Calculated properties

PBEsol predicts that ordered Pb2CdTe2.5Se0.5 in No. 12 (biaxially strained by -3% in the (001) plane) has a V/N of 29.7 Å^3/atom.
r2SCAN gives MgCoIrSn in F-43m (on the lattice of MgRuIrSn) a net spin moment of 0.29 μ_B/atom.
r2SCAN predicts that the magnesium niobium sulfide Mg3Nb2S8 in No. 12 has an electron effective mass of 2.05 m₀.
r2SCAN gives Ca4GeTe2S3 in No. 5 (-2.4% [100] uniaxial strain) a V/N of 26.4 Å^3/atom.
rev-vdW-DF2 gives NbW3S3Se5 in No. 156 a DOS near EF (about ±0.4 eV) of 0.249 states/eV per atom.
r²SCAN+D3(BJ) gives C7H7NO2Te4 in No. 14 a hole conductivity effective mass (directional harmonic mean) of 1.409 m₀.
HSE03 gives AuAs3O8 in No. 12 a computed min. direct gap of 1.736 eV.
HSE06 predicts that lime (CaO) (ε_biax = -3.6% in the (110) plane, all other strains zero) has a mean distance to the closest neighbouring atom of 2.313 angstrom, a minimum first-shell coordination distance d_min of O of 2.313 angstrom and a d_max from O to its first coordination shell of 2.356 angstrom.
rev-vdW-DF2 gives FePTe4 in No. 12 a computed VBM–CBM gap of 0.00 eV.
PBEsol predicts that TaNi6As in P4/mmm has a DOS near EF (about ±0.2 eV) of 0.738 states/eV per atom.
PBEsol predicts that KZnBi intermetallic in No. 129 has a Voigt–Reuss–Hill shear modulus of 10.99 GPa, a Hill-averaged Young's modulus of 28.27 GPa, a stiffness matrix element C11 of 42.54 GPa, a stiffness matrix element C12 of 16.92 GPa, a stiffness matrix element C13 of 13.60 GPa and a stiffness matrix element C33 of 29.40 GPa.
MS2 predicts that the manganese germanide Mn2Ge in No. 194 (biaxially strained by +2.25% in the (0001) plane) has a DOS near EF (about ±0.2 eV) of 0.536 states/eV per atom, a spin polarization near the Fermi level of -24.70 % and a maximum site-projected spin moment of 2.863 μB.